Computed values

- sederholmite (nickel selenide): SOGGA Debye temperature Θ_D from the average sound velocity 284.8 K